DFT results

Within DFT-r2SCAN, TiGeO$_{4}$ in P2$_{1}$/c is found to have a rms displacement at 298 K (O, a) of 0.066 Å, a rms displacement at 298 K (O, b) of 0.069 Å and a rms displacement at 298 K (O, c) of 0.066 Å.

Within DFT-r2SCAN, DyCo2B2 in I4/mmm, no. 139 is found to have a rms displacement at 298 K (Dy, c) of 0.065 Å, a rms displacement at 298 K (Dy, perpendicular to c) of 0.066 Å, a rms displacement at 298 K (Co, c) of 0.064 Å, a rms displacement at 298 K (Co, perpendicular to c) of 0.050 Å, a rms displacement at 298 K (B, c) of 0.085 Å and a rms displacement at 298 K (B, perpendicular to c) of 0.065 Å.

BaEu$_{2}$PtO$_{5}$ in P$\bar{4}$b2 was studied in DFT-r2SCAN, where its rms displacement at 298 K (O, c) equals 0.094 Å and its rms displacement at 298 K (O, perpendicular to c) equals 0.100 Å.

Within DFT-r2SCAN, Y2TeO6 in P212121 is found to have a rms displacement at 298 K (Y, a) of 0.066 Å, a rms displacement at 298 K (Y, b) of 0.066 Å, a rms displacement at 298 K (Y, c) of 0.066 Å, a rms displacement at 298 K (Te, a) of 0.055 Å, a rms displacement at 298 K (Te, b) of 0.056 Å and a rms displacement at 298 K (Te, c) of 0.056 Å.

BaSr3Ge2 in Pmc21 was studied in DFT-r2SCAN, where its rms displacement at 298 K (Ba, a) equals 0.142 Å, its rms displacement at 298 K (Ba, b) equals 0.133 Å, its rms displacement at 298 K (Ba, c) equals 0.126 Å, its rms displacement at 298 K (Sr, a) equals 0.134 Å, its rms displacement at 298 K (Sr, b) equals 0.125 Å and its rms displacement at 298 K (Sr, c) equals 0.137 Å.

BaMn(SO4)2 in R-3 was studied in r²SCAN+U, where its rms displacement at 298 K (Ba, c) equals 0.107 Å, its rms displacement at 298 K (Ba, perpendicular to c) equals 0.093 Å, its rms displacement at 298 K (Mn, c) equals 0.094 Å, its rms displacement at 298 K (Mn, perpendicular to c) equals 0.092 Å, its rms displacement at 298 K (S, c) equals 0.090 Å and its rms displacement at 298 K (S, perpendicular to c) equals 0.079 Å.

RbGd$_{2}$CuSe$_{4}$ in Cmcm was studied in r²SCAN+rVV10, where its rms displacement at 298 K (Rb, a) equals 0.110 Å, its rms displacement at 298 K (Rb, b) equals 0.112 Å, its rms displacement at 298 K (Rb, c) equals 0.148 Å, its rms displacement at 298 K (Gd, a) equals 0.085 Å, its rms displacement at 298 K (Gd, b) equals 0.095 Å and its rms displacement at 298 K (Gd, c) equals 0.094 Å.

Within DFT-r2SCAN, Rb2Pt(IO3)6 in R-3 is found to have a rms displacement at 298 K (O, c) of 0.130 Å and a rms displacement at 298 K (O, perpendicular to c) of 0.127 Å.